Simulation summary

formula, symmetry, method, number of electrons outside the atoms per formula unit
Ca8PdN4, F-43m, r²SCAN, 0.77